DFT results

We ran PET-OMat-S (machine-learned potential) on Hg$_6$SSe$_5$ [#156] and found that its E$_f$ is -0.18 eV/atom. When the niobium tungsten molybdenum oxide Nb$_2$WMoO$_8$ [#47] is calculated with r2SCAN (remark: doubtful: it includes the strain energy of another functional's geometry), the E$_f$ is -2.30 eV/atom. We ran MACE-MPA-0 (machine-learned potential) on the Tl-Ga-Bi compound TlGaBi$_2$ [#115] (remark: doubtful) and found that its E$_f$ is 0.05 eV/atom. We ran PBE on the lithium zirconium molybdenum oxide Li$_2$ZrMoO$_6$ [#146] and found that its E$_f$ is -2.46 eV/atom. We ran LDA on WVS3Se [P3m1] (remark: doubtful: it includes the strain energy of another functional's geometry) and found that its E$_f$ is -1.09 eV/atom. When AlGa$_3$P$_3$As [#156] is calculated with rSCAN (remark: doubtful: it includes the strain energy of another functional's geometry), the E$_f$ is -0.55 eV/atom. We ran SevenNet-l3i5 (machine-learned potential) on a 2D form of BiSbTe$_3$ and found that its E$_f$ is -0.19 eV/atom. When TeMoO6 [P4/mmm] is calculated with PBEsol, the E$_f$ is -1.37 eV/atom.